r2SCAN+rVV10 run on NH3BH3 [Pmn21] finished: effective mass of electrons = 0.89 m0